Calculations on the (010) surface of NbMn in Cmmm (11.1 Å film) with PET-OMat-S (machine-learned potential) yield a surface energy of 1.8 J/m².
With r²SCAN, we obtain for a (010) slab of ordered ThSi0.5Ge0.5 in Pmc21 (film 5.9 angstroms in thickness) a surface energy of 1.5 J/m².